| formula | space group | case | method | remark | result |
|---|---|---|---|---|---|
| Ru2Al3 | I4/mmm | La on Ru's site | PBEsol on r2SCAN geometries | not checked against measurements | La impurity formation energy, referenced to bulk La and bulk Ru 4.13 eV |
| amorphous ZrSiO₄ with one added Ru atom | - | q = +3, midgap Fermi level, mean over the most stable site in each supercell | PBEsol on r2SCAN geometries | not checked against measurements; a learned potential made the glass | heat of solution relative to bulk Ru 3.95 eV; solution energy relative to an isolated Ru atom -3.81 eV |